DFT results

Calculations on a W monovacancy in La2WO6 (Pmn2_1) (2a site at (0, 0.25, 0.52)) with r2SCAN with HSE06 band edges yield a unpaired electrons (charge +2) of 0.00, a unpaired electrons (charge +1) of 1, a unpaired electrons (charge 0) of 2, a unpaired electrons (charge -1) of 1, a unpaired electrons (charge -2) of 0.00 and a unpaired electrons (charge -4) of 0.00.